Relaxed structures from a DFT study of an α-In2Se3-type monolayer of Al2Se2Te (Se-Al-Te-Al-Se from the bottom)

They can include metastable forms, forms that only their symmetry keeps from distorting, and reference structures, such as a clean host or a free molecule. Many lattices were held, and may come from another functional.

A free-standing sheet (2 Al, 2 Se and 1 Te atoms), relaxed in r2SCAN+rVV10 with the lattice free:
5
Lattice="3.3248 -1.9196 0 3.3248 1.9196 0 0 0 21" pbc="T T F"
Se 0 0 7.225
Al 2.217 0 8.305
Te 2.217 0 10.827
Al 4.433 0 12.596
Se 0 0 13.776

A free-standing sheet (2 Al, 2 Se and 1 Te atoms), relaxed in r2SCAN+rVV10:
5
Lattice="3.3248 -1.9196 0 3.3248 1.9196 0 0 0 21" pbc="T T F"
Se 5.32 0 7.407
Al 0.887 0 8.557
Te 3.103 0 10.5
Al 5.32 0 12.443
Se 0.887 0 13.593

A free-standing sheet (2 Al, 2 Se and 1 Te atoms), relaxed in r2SCAN+rVV10:
5
Lattice="3.3248 -1.9196 0 3.3248 1.9196 0 0 0 21" pbc="T T F"
Se 6.649 0 7.231
Al 2.216 0 8.311
Te 2.217 0 10.833
Al 4.434 0 12.602
Se 0.001 0 13.781

A free-standing sheet (2 Al, 2 Se and 1 Te atoms), relaxed in r2SCAN+rVV10:
5
Lattice="3.3248 -1.9196 0 3.3248 1.9196 0 0 0 21" pbc="T T F"
Se 5.378 0 7.373
Al 0.944 0 8.508
Te 2.741 0 10.502
Al 5.476 0 12.481
Se 0.976 0 13.636

A free-standing sheet (2 Al, 2 Se and 1 Te atoms), relaxed in r2SCAN+rVV10:
5
Lattice="3.3248 -1.9196 0 3.3248 1.9196 0 0 0 21" pbc="T T F"
Se 2.66 0 7.231
Al 4.876 0 8.306
Te 4.876 0 10.824
Al 2.66 0 12.596
Se 0.443 0 13.771

A free-standing sheet (2 Al, 2 Se and 1 Te atoms), relaxed in r2SCAN+rVV10 with the lattice free:
5
Lattice="3.2507 -1.8768 0 3.2507 1.8768 0 0 0 21" pbc="T T F"
Se 5.201 0 7.335
Al 0.867 0 8.513
Te 3.034 0 10.5
Al 5.201 0 12.487
Se 0.867 0 13.665

A free-standing sheet (2 Al, 2 Se and 1 Te atoms), relaxed in r2SCAN+rVV10 with the lattice free:
5
Lattice="3.3291 -1.9221 0 3.2898 1.8539 0 0 0 21" pbc="T T F"
Se 5.325 -0.158 7.349
Al 0.92 -0.174 8.509
Te 2.756 0.161 10.5
Al 5.456 -0.005 12.491
Se 0.987 0.017 13.651

A free-standing sheet (2 Al, 2 Se and 1 Te atoms), relaxed in r2SCAN+rVV10 with the lattice free:
5
Lattice="3.3167 -1.88 0 3.3167 1.88 0 0 0 21" pbc="T T F"
Se 5.331 0 7.357
Al 0.901 0 8.516
Te 2.745 0 10.49
Al 5.496 0 12.486
Se 1.004 0 13.651

A free-standing sheet (2 Al, 2 Se and 1 Te atoms), relaxed in r2SCAN+rVV10 with the lattice free:
5
Lattice="3.3272 -1.921 0 3.3272 1.921 0 0 0 21" pbc="T T F"
Se 2.662 0 7.232
Al 4.88 0 8.306
Te 4.88 0 10.824
Al 2.662 0 12.595
Se 0.444 0 13.77

A free-standing sheet (2 Al, 2 Se and 1 Te atoms), relaxed in r2SCAN+rVV10:
5
Lattice="3.3248 -1.9196 0 3.3248 1.9196 0 0 0 21" pbc="T T F"
Se 5.361 -0.081 7.366
Al 0.937 -0.137 8.513
Te 2.776 0.189 10.5
Al 5.463 0.025 12.487
Se 0.978 0.004 13.634

A free-standing sheet (2 Al, 2 Se and 1 Te atoms), relaxed in r2SCAN+rVV10 while held at one point of the path of reversal:
5
Lattice="3.3248 -1.9196 0 3.3248 1.9196 0 0 0 21" pbc="T T F"
Se 5.363 -0.078 7.372
Al 0.938 -0.134 8.518
Te 2.776 0.187 10.505
Al 5.462 0.023 12.492
Se 0.976 0.002 13.638

A free-standing sheet (2 Al, 2 Se and 1 Te atoms), relaxed in r2SCAN with the lattice free:
5
Lattice="3.336 -1.926 0 3.336 1.926 0 0 0 21" pbc="T T F"
Se 0 0 7.252
Al 2.224 0 8.326
Te 2.224 0 10.851
Al 4.448 0 12.62
Se 0 0 13.795

A free-standing sheet (2 Al, 2 Se and 1 Te atoms), relaxed in r2SCAN:
5
Lattice="3.336 -1.926 0 3.336 1.926 0 0 0 21" pbc="T T F"
Se 5.338 0 7.409
Al 0.89 0 8.555
Te 3.114 0 10.5
Al 5.338 0 12.445
Se 0.89 0 13.591

A free-standing sheet (2 Al, 2 Se and 1 Te atoms), relaxed in r2SCAN:
5
Lattice="3.336 -1.926 0 3.336 1.926 0 0 0 21" pbc="T T F"
Se 3.335 1.926 7.234
Al 2.223 0 8.309
Te 2.224 0 10.833
Al 4.448 0 12.603
Se 0.001 0.001 13.778

A free-standing sheet (2 Al, 2 Se and 1 Te atoms), relaxed in r2SCAN:
5
Lattice="3.336 -1.926 0 3.336 1.926 0 0 0 21" pbc="T T F"
Se 5.413 0 7.371
Al 0.964 0 8.498
Te 2.733 0 10.507
Al 5.489 0 12.486
Se 0.969 0 13.638

A free-standing sheet (2 Al, 2 Se and 1 Te atoms), relaxed in r2SCAN:
5
Lattice="3.336 -1.926 0 3.336 1.926 0 0 0 21" pbc="T T F"
Se 2.669 0 7.235
Al 4.893 0 8.304
Te 4.893 0 10.824
Al 2.669 0 12.596
Se 0.445 0 13.768

A free-standing sheet (2 Al, 2 Se and 1 Te atoms), relaxed in r2SCAN with the lattice free:
5
Lattice="3.2658 -1.8855 0 3.2658 1.8855 0 0 0 21" pbc="T T F"
Se 5.225 0 7.351
Al 0.871 0 8.524
Te 3.048 0 10.5
Al 5.225 0 12.476
Se 0.871 0 13.649

A free-standing sheet (2 Al, 2 Se and 1 Te atoms), relaxed in r2SCAN with the lattice free:
5
Lattice="3.3436 -1.9304 0 3.3006 1.8559 0 0 0 21" pbc="T T F"
Se 5.345 -0.169 7.348
Al 0.924 -0.186 8.504
Te 2.752 0.166 10.5
Al 5.486 -0.005 12.496
Se 0.996 0.019 13.652

A free-standing sheet (2 Al, 2 Se and 1 Te atoms), relaxed in r2SCAN with the lattice free:
5
Lattice="3.3287 -1.8855 0 3.3287 1.8855 0 0 0 21" pbc="T T F"
Se 5.359 0 7.356
Al 0.912 0 8.509
Te 2.741 0 10.492
Al 5.517 0 12.491
Se 1.004 0 13.651

A free-standing sheet (2 Al, 2 Se and 1 Te atoms), relaxed in r2SCAN with the lattice free:
5
Lattice="3.3383 -1.9274 0 3.3383 1.9274 0 0 0 21" pbc="T T F"
Se 2.671 0 7.236
Al 4.896 0 8.304
Te 4.896 0 10.825
Al 2.671 0 12.596
Se 0.445 0 13.767

A free-standing sheet (2 Al, 2 Se and 1 Te atoms), relaxed in r2SCAN:
5
Lattice="3.336 -1.926 0 3.336 1.926 0 0 0 21" pbc="T T F"
Se 5.382 -0.082 7.365
Al 0.943 -0.142 8.508
Te 2.773 0.197 10.5
Al 5.487 0.025 12.492
Se 0.983 0.002 13.635

A free-standing sheet (2 Al, 2 Se and 1 Te atoms), relaxed in r2SCAN while held at one point of the path of reversal:
5
Lattice="3.336 -1.926 0 3.336 1.926 0 0 0 21" pbc="T T F"
Se 5.384 -0.079 7.37
Al 0.944 -0.139 8.512
Te 2.773 0.195 10.505
Al 5.486 0.022 12.497
Se 0.981 0 13.64

A free-standing sheet (2 Al, 2 Se and 1 Te atoms), relaxed in PBEsol with the lattice free:
5
Lattice="3.3131 -1.9128 0 3.3131 1.9128 0 0 0 21" pbc="T T F"
Se 0 0 7.227
Al 2.209 0 8.333
Te 2.209 0 10.864
Al 4.417 0 12.612
Se 0 0 13.807

A free-standing sheet (2 Al, 2 Se and 1 Te atoms), relaxed in PBEsol:
5
Lattice="3.3131 -1.9128 0 3.3131 1.9128 0 0 0 21" pbc="T T F"
Se 5.301 0 7.379
Al 0.883 0 8.543
Te 3.092 0 10.5
Al 5.301 0 12.457
Se 0.883 0 13.621

A free-standing sheet (2 Al, 2 Se and 1 Te atoms), relaxed in PBEsol:
5
Lattice="3.3131 -1.9128 0 3.3131 1.9128 0 0 0 21" pbc="T T F"
Se 3.313 -1.912 7.216
Al 2.209 0 8.322
Te 2.209 0 10.853
Al 4.418 0 12.601
Se 0 0 13.796

A free-standing sheet (2 Al, 2 Se and 1 Te atoms), relaxed in PBEsol:
5
Lattice="3.3131 -1.9128 0 3.3131 1.9128 0 0 0 21" pbc="T T F"
Se 5.341 0 7.382
Al 0.92 0 8.54
Te 2.808 0 10.501
Al 5.427 0 12.455
Se 0.965 0 13.623

A free-standing sheet (2 Al, 2 Se and 1 Te atoms), relaxed in PBEsol:
5
Lattice="3.3131 -1.9128 0 3.3131 1.9128 0 0 0 21" pbc="T T F"
Se 2.65 0 7.217
Al 4.859 0 8.318
Te 4.859 0 10.844
Al 2.65 0 12.594
Se 0.442 0 13.785

A free-standing sheet (2 Al, 2 Se and 1 Te atoms), relaxed in PBEsol with the lattice free:
5
Lattice="3.2765 -1.8917 0 3.2637 1.8696 0 0 0 21" pbc="T T F"
Se 5.261 -0.082 7.353
Al 0.904 -0.097 8.538
Te 2.825 0.121 10.5
Al 5.329 0.002 12.462
Se 0.942 0.004 13.647

A free-standing sheet (2 Al, 2 Se and 1 Te atoms), relaxed in PBEsol with the lattice free:
5
Lattice="3.245 -1.8735 0 3.2373 1.8602 0 0 0 21" pbc="T T F"
Se 5.196 0.009 7.331
Al 0.874 0.016 8.529
Te 3.028 -0.008 10.5
Al 5.175 -0.028 12.471
Se 0.853 -0.021 13.669

A free-standing sheet (2 Al, 2 Se and 1 Te atoms), relaxed in PBEsol with the lattice free:
5
Lattice="3.2614 -1.8789 0 3.2614 1.8789 0 0 0 21" pbc="T T F"
Se 5.265 0 7.348
Al 0.912 0 8.534
Te 2.817 0 10.502
Al 5.301 0 12.463
Se 0.924 0 13.652

A free-standing sheet (2 Al, 2 Se and 1 Te atoms), relaxed in PBEsol with the lattice free:
5
Lattice="3.3165 -1.9148 0 3.3165 1.9148 0 0 0 21" pbc="T T F"
Se 2.653 0 7.219
Al 4.864 0 8.318
Te 4.864 0 10.844
Al 2.653 0 12.594
Se 0.442 0 13.783

A free-standing sheet (2 Al, 2 Se and 1 Te atoms), relaxed in PBEsol:
5
Lattice="3.3131 -1.9128 0 3.3131 1.9128 0 0 0 21" pbc="T T F"
Se 5.339 -0.06 7.381
Al 0.926 -0.098 8.546
Te 2.833 0.149 10.5
Al 5.407 0.012 12.454
Se 0.955 -0.003 13.619

A free-standing sheet (2 Al, 2 Se and 1 Te atoms), relaxed in PBEsol:
5
Lattice="3.3131 -1.9128 0 3.3131 1.9128 0 0 0 21" pbc="T T F"
Se 5.231 0.004 7.381
Al 0.779 -0.01 8.545
Te 3.35 -0.149 10.5
Al 5.257 0.096 12.455
Se 0.844 0.059 13.619

A free-standing sheet (2 Al, 2 Se and 1 Te atoms), relaxed in PBEsol while held at one point of the path of reversal:
5
Lattice="3.3131 -1.9128 0 3.3131 1.9128 0 0 0 21" pbc="T T F"
Se 5.333 -0.073 7.383
Al 0.931 -0.114 8.55
Te 2.896 0.211 10.504
Al 5.366 -0.007 12.464
Se 0.935 -0.018 13.624

A free-standing sheet (2 Al, 2 Se and 1 Te atoms), relaxed in PBEsol while held at one point of the path of reversal:
5
Lattice="3.3131 -1.9128 0 3.3131 1.9128 0 0 0 21" pbc="T T F"
Se 5.231 0.002 7.386
Al 0.778 -0.013 8.55
Te 3.352 -0.144 10.505
Al 5.257 0.096 12.46
Se 0.843 0.059 13.624

A free-standing sheet (2 Al, 2 Se and 1 Te atoms), relaxed in PBEsol while held at one point of the path of reversal:
5
Lattice="3.3131 -1.9128 0 3.3131 1.9128 0 0 0 21" pbc="T T F"
Se 5.328 -0.062 7.387
Al 0.94 -0.083 8.55
Te 3.102 0.296 10.505
Al 5.239 -0.088 12.459
Se 0.852 -0.064 13.623

A free-standing sheet (2 Al, 2 Se and 1 Te atoms), relaxed in LDA with the lattice free:
5
Lattice="3.2909 -1.9 0 3.2909 1.9 0 0 0 21" pbc="T T F"
Se 0 0 7.248
Al 2.194 0 8.344
Te 2.194 0 10.861
Al 4.388 0 12.602
Se 0 0 13.788

A free-standing sheet (2 Al, 2 Se and 1 Te atoms), relaxed in LDA:
5
Lattice="3.2909 -1.9 0 3.2909 1.9 0 0 0 21" pbc="T T F"
Se 5.265 0 7.398
Al 0.878 0 8.552
Te 3.071 0 10.5
Al 5.265 0 12.448
Se 0.878 0 13.602

A free-standing sheet (2 Al, 2 Se and 1 Te atoms), relaxed in LDA:
5
Lattice="3.2909 -1.9 0 3.2909 1.9 0 0 0 21" pbc="T T F"
Se 3.291 -1.9 7.236
Al 2.194 0 8.332
Te 2.194 -0.001 10.849
Al 4.388 0 12.59
Se 0 0 13.776

A free-standing sheet (2 Al, 2 Se and 1 Te atoms), relaxed in LDA:
5
Lattice="3.2909 -1.9 0 3.2909 1.9 0 0 0 21" pbc="T T F"
Se 5.304 0 7.4
Al 0.913 0 8.549
Te 2.791 0 10.501
Al 5.39 0 12.446
Se 0.959 0 13.604

A free-standing sheet (2 Al, 2 Se and 1 Te atoms), relaxed in LDA:
5
Lattice="3.2909 -1.9 0 3.2909 1.9 0 0 0 21" pbc="T T F"
Se 2.633 0 7.238
Al 4.827 0 8.328
Te 4.827 0 10.84
Al 2.633 0 12.583
Se 0.439 0 13.765

A free-standing sheet (2 Al, 2 Se and 1 Te atoms), relaxed in LDA with the lattice free:
5
Lattice="3.2567 -1.8803 0 3.2438 1.8579 0 0 0 21" pbc="T T F"
Se 5.228 -0.082 7.372
Al 0.898 -0.097 8.548
Te 2.808 0.12 10.5
Al 5.298 0.002 12.452
Se 0.936 0.005 13.628

A free-standing sheet (2 Al, 2 Se and 1 Te atoms), relaxed in LDA with the lattice free:
5
Lattice="3.2252 -1.8621 0 3.2179 1.8495 0 0 0 21" pbc="T T F"
Se 5.165 0.008 7.351
Al 0.868 0.015 8.54
Te 3.007 -0.006 10.5
Al 5.145 -0.026 12.46
Se 0.849 -0.02 13.649

A free-standing sheet (2 Al, 2 Se and 1 Te atoms), relaxed in LDA with the lattice free:
5
Lattice="3.242 -1.8675 0 3.242 1.8675 0 0 0 21" pbc="T T F"
Se 5.233 0 7.368
Al 0.906 0 8.544
Te 2.798 0 10.502
Al 5.271 0 12.454
Se 0.92 0 13.633

A free-standing sheet (2 Al, 2 Se and 1 Te atoms), relaxed in LDA with the lattice free:
5
Lattice="3.2945 -1.9021 0 3.2945 1.9021 0 0 0 21" pbc="T T F"
Se 2.636 0 7.24
Al 4.832 0 8.328
Te 4.832 0 10.84
Al 2.636 0 12.583
Se 0.439 0 13.763

A free-standing sheet (2 Al, 2 Se and 1 Te atoms), relaxed in LDA:
5
Lattice="3.2909 -1.9 0 3.2909 1.9 0 0 0 21" pbc="T T F"
Se 5.3 -0.063 7.399
Al 0.917 -0.099 8.554
Te 2.819 0.146 10.5
Al 5.371 0.015 12.446
Se 0.95 0.002 13.601

A free-standing sheet (2 Al, 2 Se and 1 Te atoms), relaxed in LDA:
5
Lattice="3.2909 -1.9 0 3.2909 1.9 0 0 0 21" pbc="T T F"
Se 5.194 0 7.399
Al 0.773 -0.014 8.554
Te 3.324 -0.146 10.5
Al 5.225 0.097 12.446
Se 0.842 0.062 13.601

A free-standing sheet (2 Al, 2 Se and 1 Te atoms), relaxed in LDA while held at one point of the path of reversal:
5
Lattice="3.2909 -1.9 0 3.2909 1.9 0 0 0 21" pbc="T T F"
Se 5.296 -0.074 7.401
Al 0.924 -0.114 8.558
Te 2.88 0.21 10.504
Al 5.329 -0.006 12.456
Se 0.928 -0.016 13.606

A free-standing sheet (2 Al, 2 Se and 1 Te atoms), relaxed in LDA while held at one point of the path of reversal:
5
Lattice="3.2909 -1.9 0 3.2909 1.9 0 0 0 21" pbc="T T F"
Se 5.2 -0.014 7.402
Al 0.774 -0.024 8.558
Te 3.337 -0.104 10.502
Al 5.218 0.085 12.456
Se 0.83 0.057 13.608

A free-standing sheet (2 Al, 2 Se and 1 Te atoms), relaxed in LDA while held at one point of the path of reversal:
5
Lattice="3.2909 -1.9 0 3.2909 1.9 0 0 0 21" pbc="T T F"
Se 5.288 -0.058 7.403
Al 0.922 -0.071 8.555
Te 3.13 0.279 10.507
Al 5.189 -0.09 12.452
Se 0.828 -0.06 13.609

A free-standing sheet (4 Al, 4 Se and 2 Te atoms), loosely relaxed in r2SCAN+rVV10:
10
Lattice="3.3248 -1.9196 0 6.6496 3.8391 0 0 0 21" pbc="T T F"
Se 4.402 0.531 7.342
Se 7.727 2.451 7.342
Al 3.231 -1.357 8.487
Al 6.556 0.563 8.487
Te 2.825 0.761 10.5
Te 6.15 2.68 10.5
Al 4.457 -0.649 12.513
Al 7.781 1.27 12.513
Se 2.235 -0.72 13.658
Se 5.56 1.2 13.659

A free-standing sheet (2 Al, 2 Se and 1 Te atoms), loosely relaxed in r2SCAN+rVV10:
5
Lattice="3.3248 -1.9196 0 3.3248 1.9196 0 0 0 21" pbc="T T F"
Se 5.333 0.022 7.37
Al 0.907 0.075 8.514
Te 2.744 -0.238 10.499
Al 5.433 -0.082 12.484
Se 0.947 -0.062 13.629
